Formula & Space group & Case & Theory & Result \\
\hline
Mo-Ni-Au compound MoNiAu$_{2}$ & P4mm & (110) face, 3.9 Å thick & r2SCAN+rVV10 & electronic DOS in a window of about ±0.2 eV centered on the Fermi energy 0.696 states/eV per atom \\
LaSO(110) & Cmce & 8.0 Å thick & PBEsol & electron affinity 1.7 eV \\
niobium vanadium telluride (NbV$_{3}$Te$_{8}$) & R$\bar{3}$m & freestanding sheet, layer number N = 1 & HSE06+D3(BJ) & net spin moment 0.4 Bohr magnetons per atom \\
Pd-Ni compound PdNi$_{5}$ & P$\bar{6}$m2 & (11$\bar{2}$0) face, 5.1 Å thick & r2SCAN & net spin moment 0.7 Bohr magnetons per atom \\